First-principles data

MoNbCSn (P-3m1, No. 164)
functional: PBEsol
elastic stiffness coefficient c33: 297.6 GPa
elastic stiffness coefficient c44: 87.51 GPa
polycrystalline Poisson's ratio ν (Hill average): 0.316
polycrystalline longitudinal sound velocity: 5.757 km/s
transverse wave speed cT in a polycrystalline solid: 2.989 km/s
Debye temperature from elastic constants: 404.0 K